Simulation summary

Q: What does one-shot HSE06 on r2SCAN+rVV10 orbitals and geometries give for a free-standing (110) slab of polar orthorhombic (Pca21) Hf0.5Zr0.5O2 with 8 cation layers (clean slab, biaxial strain of -3%, polar axis along c, alternating Hf/Zr layers) (remark: this method missed its lab check; it may have no barrier to the lower form; only metastable; the k-mesh can miss a band edge)?
A: The ionisation energy (from the bulk band edge, mean of both faces) is 6.89 eV.

Task: estimate the one-shot HSE06 on r2SCAN+rVV10 orbitals and geometries result for a free-standing (100) slab of polar orthorhombic (Pca21) ZrO2 with 12 cation layers (uncapped clean surfaces, c-axis polar) (remark: not checked against measurements; the k-mesh can miss a band edge).
Answer: ionisation energy (mean of both faces) 8.34 eV, electron affinity (mean of both faces) 3.12 eV and calculated band gap (counting any surface states) 5.22 eV

Task: estimate the one-shot HSE06 on r2SCAN+rVV10 orbitals and geometries result for a substrate-free HfO2 film 6 cation layers thick, cut parallel to the (100) plane of the monoclinic P21/c crystal (1 H2O(ads) per side per cell, cell area 27 Å²) (remark: this method missed its lab check; sensitive to the arrangement of H; the k-mesh can miss a band edge).
Answer: ionisation energy (from the bulk band edge, mean of both faces) 7.67 eV